DFT results

r2SCAN, with a whole hole run on Al8 Co1 Fe4 Ni1 Pd2 [I4/mmm, #139], element: Al, hole: whole finished: full-core-hole (FCH) Al 1s photoabsorption cross section at the lowest-energy peak = 0.241 Mb